Simulation summary

CsAlO2 in Fd-3m by r2SCAN meta-GGA => electronic permittivity by r2SCAN 3.08
Sc2(CN2)3 in #193 by r2SCAN meta-GGA => electronic permittivity by r2SCAN 4.19
β-SrBr2 in Fm-3m by r2SCAN meta-GGA => electronic permittivity by r2SCAN 3.13
PdBrCl in #14 by r2SCAN meta-GGA => electronic permittivity by r2SCAN 8.80
LiCu3S2 in P-4m2 by r2SCAN meta-GGA => electronic permittivity by r2SCAN 10.96
SrMg2Sb2 in #164 by r2SCAN meta-GGA => electronic permittivity by r2SCAN 8.48
KLi2PS4 in #121 by r2SCAN meta-GGA => electronic permittivity by r2SCAN 3.84
Ga2TeS2 in #109 by r2SCAN meta-GGA => electronic permittivity by r2SCAN 6.02
KCu3Te2 in C2/m by r2SCAN meta-GGA => electronic permittivity by r2SCAN 8.61
LuAuO2 in R-3m by r2SCAN meta-GGA => electronic permittivity by r2SCAN 5.45
CdHf(CN2)3 in #188 by r2SCAN meta-GGA => electronic permittivity by r2SCAN 3.94
perovskite YGaO3 in #62 by r2SCAN meta-GGA => electronic permittivity by r2SCAN 4.20